According to DFT (PBEsol), Mg4SSe3 (Pm-3m, no. 221) has a volume per atom of 19.5 Å^3/atom.

At the DFT (PBEsol) level, Y2AuCu (Amm2, no. 38) shows a bulk modulus of 83 GPa.

At the r2SCAN meta-GGA level, CuPb2As3 (Cc) shows an average Pb-site bond length (4 nearest neighbors) of 2.758 Å.

According to DFT (PBEsol), K2Ca2PAs (P4mm, no. 99) has a Debye characteristic temperature from elastic data of 233.4 K.

At the PBEsol+SOC level, Cd3HgMn2Te6 (P3m1, no. 156) (remark: not the ground state) shows a largest on-site spin moment of 4.304 Bohr magnetons and a maximum absolute local orbital moment of 0.023 Bohr magnetons.

According to r2SCAN meta-GGA, AlSb (F-43m, no. 216) has a total (electronic + ionic) dielectric constant of 11.5. When it is measured, the static permittivity is 11.21 (zincblende, 300 K).

According to r2SCAN meta-GGA, Li2CaBr4 (C2/m, no. 12) has an average electron effective mass of 0.39 m0.

According to PET-OMat-S (machine-learned potential), BeZn3SeTe3 (Pmm2, no. 25) (remark: without LO-TO splitting) has a highest phonon wavenumber at q = 0 (without LO–TO splitting) of 444 cm^-1.

At the DFT (PBEsol) level, AgInSiTe4 (I-4, no. 82) (remark: doubtful) shows a total (electronic + ionic) dielectric constant of 14.7.

At the SCAN+rVV10 level, In3P2As (P-4m2, no. 115) shows an average electron effective mass of 0.04 m0.

At the SevenNet-0+D3(BJ) (machine-learned potential) level, Tl4O4Cl2IBr (Fmm2) shows a formation energy from the elements of -0.75 eV/atom.

At the r2SCAN meta-GGA level, Zr2SnN (R3m, no. 160) shows a crystal density of 7.569 g cm⁻³, an avg. NN distance rNN of 2.477 Å, a lattice constant a of 3.291 Å, a cell length c of 22.12 Å and an average Zr-site bond length (3 nearest neighbors) of 2.285 Å.